Simulation summary

| compound | space group | case | theory | result |
|---|---|---|---|---|
| PbZrO4 | P2/c | temperature: 300, grain: 20 | Boltzmann equation in r2SCAN | κl,avg (300 K, phonon BTE, r2SCAN) 8.82 W/m-K; lattice contribution to the thermal conductivity along the least conducting axis at 300 K, calculated by solving the BTE with the r²SCAN functional 6.84 W/m-K; max-to-min anisotropy ratio of the phonon thermal conductivity at 300 K from r²SCAN BTE calculations 1.50; r2SCAN BTE mode-averaged phonon linewidth normalized by frequency at 300 K 1.74 %; fractional contribution of intermode tunnelling to κph at T = 300 K from the phonon Boltzmann equation in r2SCAN 4.10 %; mean phonon thermal conductivity κph at 300 K and 20 nm grain size calculated with the r2SCAN functional 3.59 W/m-K |
| Zn3ScMo2O8 | #2 | - | r2SCAN+U | min. optical phonon freq. 81 1/cm |
| Ta2NiAs | P21/m | (001) surface, no spin | r2SCAN+rVV10 | surface formation energy 2.50 J/m2 |
| Ba4BiS2 | #63 | - | r2SCAN | E_f -1.77 eV atom⁻¹ |